First-principles data

With r2SCAN+rVV10, we obtain for Al5As3Se3 in Pmm2 (gap: HSE06, wavelength: 589, thickness: 500) a calculated Kane parameter Ep for the transition across the lowest direct bandgap of 0.02 eV.
Calculations on weberite-type Na2Te2O7 with r2SCANh yield a ΔHf of -1.37 eV/atom.
Calculations on LiZr2S4 in Fd-3m with r2SCAN+rVV10 yield a ΔHf of -1.80 eV/atom.
With Boltzmann equation in PBEsol, we obtain for Cu2SiSe3 in Cc (temperature: 300) an average lattice thermal conductivity at 300 K from the Boltzmann transport equation (PBEsol) of 4.29 W/mK, a smallest principal value of the PBEsol BTE lattice thermal conductivity tensor at 300 K of 4.07 W/mK, a κL,max/κL,min at 300 K from the PBEsol phonon BTE of 1.09 and an average phonon linewidth-to-frequency ratio at 300 K from the Boltzmann transport equation with PBEsol of 3.07 %.
With r2SCAN meta-GGA, we obtain for the (100) surface of Hf2Ni2Si3 in C2/m (no spin) a surface formation energy of 1.54 J/m^2.
With HSEsol, we obtain for CdMgGe2P4 in I-4 a net spin moment of 0.00 μB/atom.
With DFT (PBEsol), we obtain for isoferroplatinum (Pt3Fe) a maximum spin polarization of the phonon-limited current over all directions of 0.00 %, an unsigned mean current spin polarisation with phonon scattering alone of 0.00 % and a smallest principal value of the phonon-limited resistivity tensor at 300 K of 19.45 μΩ-cm.
With r2SCAN+rVV10, we obtain for beta-TaON in P21/c (gap: HSE06, wavelength: 450, thickness: 500) a calculated Kane parameter Ep for the transition across the lowest direct bandgap of 0.45 eV.